Simulation summary

Compound & Symmetry & Case & Theory & Remark & Substitution energy [eV] \\
\hline
D022 TaAl3 & I4/mmm & Sb substituting for Ta, 1 in 9 & r²SCAN & - & 4.79 \\
zinc-blende GaP & F-43m & Mo substituting for Ga, 1 in 16 & SevenNet-0 (machine-learned potential) & - & 1.41 \\
CoAuCuSn₃ & P-3m1, trigonal & iron atom occupying a copper lattice site, 1 in 6 & r²SCAN & doubtful & 0.30 \\
ZrIrPtZn & I-4m2, tetragonal & hafnium atom occupying a zirconium lattice site, 1 in 8 & HSE06 & doubtful: it includes the strain energy of another functional's geometry & -0.17 \\
InGaZnO₄ & R3m, rhombohedral & niobium atom occupying a zinc lattice site, 1 in 4 & PET-OMat-S (machine-learned potential) & - & 0.56 \\
ordered Cd₀.₇₅Zn₀.₂₅Se₀.₂₅Te₀.₇₅ & Pmm2, orthorhombic & antimony atom occupying a cadmium lattice site (next to 1 Se and 3 Te), 1 in 12 & HSE06 & doubtful: it includes the strain energy of another functional's geometry & 2.76 \\
NbCoCuIn & F-43m, cubic & ruthenium atom occupying a cobalt lattice site, 1 in 8 & r²SCAN+rVV10 & - & -0.19 \\
ordered Mg₀.₂₅Zn₀.₇₅S & I-42m, tetragonal & chlorine atom occupying a sulfur lattice site, 1 in 16 & r²SCAN & doubtful & 1.93 \\
Pb₆Se₅Te & Pmmm, orthorhombic & arsenic atom occupying a selenium lattice site (site 2 of 3), 1 in 20 & HSE06 & doubtful: differences from other cells or methods may come from unequal k-meshes, smearings or other settings & 1.88 \\
Ag5Al7 & Pm & Au substituting for Ag (site 1 of 4), 1 in 10 & rev-vdW-DF2 & doubtful: it includes the strain energy of another functional's geometry & -0.58 \\
Y₈SiAs₄S₃ & R-3m, rhombohedral & germanium atom occupying an arsenic lattice site (site 1 of 2), 1 in 8 & SG4 & doubtful: it includes the strain energy of another functional's geometry & 1.25 \\
Ba₄Mg₃Ag & P4/mmm, tetragonal & indium atom occupying a magnesium lattice site (14-fold site), 1 in 12 & PET-MAD-S 1.6 (machine-learned potential) & - & -1.09 \\
Ag₂CdSnSSe₃ & Cm, monoclinic & tellurium atom occupying a selenium lattice site (site 2 of 2), 1 in 12 & r²SCAN+D3(BJ) & - & 0.42 \\
TaW3S4Se4 & Pm & Nb substituting for W (site 3 of 3), 1 in 6 & r²SCAN+rVV10 & - & -1.00 \\
Sr2ZrTiO6 & C2/m & Ba substituting for Sr, 1 in 6 & PBEsol & - & 0.13 \\
ZrSnS₃Se & Imm2, orthorhombic & niobium atom occupying a tin lattice site, 1 in 4 & MACE-MPA-0 (machine-learned potential) & - & -1.83 \\
CoPdAu₂In & P3m1, trigonal & magnesium atom occupying an indium lattice site, 1 in 6 & HSE06 & - & -0.32 \\
Heusler TiCo2Al & Fm-3m & Zr substituting for Ti, 1 in 8 & r²SCAN & - & 0.63 \\
Ag₂O₃ & Fdd2, orthorhombic & indium atom occupying a silver lattice site, 1 in 12 & rMS-RPBEl & doubtful: it includes the strain energy of another functional's geometry & -3.31 \\
cubic Nb₃Sn & - & tantalum atom occupying a niobium lattice site, 1 in 24 & PBEsol & doubtful: the cells may differ in a second way, such as a distortion that only some of them made, so their differences needn't come from the stated change & 0.14 \\
Ni2B & I4/mcm & S substituting for B, 1 in 8 & HSE06 & - & 0.57 \\
SrPdP & P6₃/mmc, hexagonal & sulfur atom occupying a phosphorus lattice site, 1 in 8 & PBEsol & doubtful & -0.88 \\
Y₅Rh₂Ag & Fmmm, orthorhombic & copper atom occupying a silver lattice site, 1 in 4 & r²SCAN+SOC & doubtful: it includes the strain energy of another functional's geometry & 0.50 \\
InGaN2 & Pm & Sc substituting for In (site 2 of 3), 1 in 6 & PBEsol & - & -3.32 \\
Pb₃SnS₄ & Pmn2₁, orthorhombic & nitrogen atom occupying a sulfur lattice site (site 2 of 3), 1 in 16 & MACE-MPA-0 (machine-learned potential) & - & 2.60 \\
MgHfCu₄ & F-43m, cubic & cobalt atom occupying a copper lattice site, 1 in 16 & HSE06 & doubtful: it includes the strain energy of another functional's geometry & 0.95 \\
WAs2 & C2/m & Au substituting for W, 1 in 12 & r²SCAN-L & doubtful: it includes the strain energy of another functional's geometry & 1.65 \\
HfWRuC & P-6m2, hexagonal & chromium atom occupying a tungsten lattice site, 1 in 8 & PBEsol & - & 0.42 \\
ScGaAl4N6 & P3m1 & P substituting for N (site 2 of 6), 1 in 24 & TPSS & doubtful: it includes the strain energy of another functional's geometry & 3.87 \\
TaPd & P4/nmm, tetragonal & cadmium atom occupying a palladium lattice site, 1 in 16 & r²SCAN+rVV10 & - & 1.58 \\
Pt₂Cu & P3m1, trigonal & palladium atom occupying a platinum lattice site (site 1 of 4), 1 in 24 & SOGGA11 & doubtful: it includes the strain energy of another functional's geometry & 0.05 \\
Li2Ba2ZrS5 & C2/m & Zn substituting for Li, 1 in 6 & PBEsol & - & 1.03 \\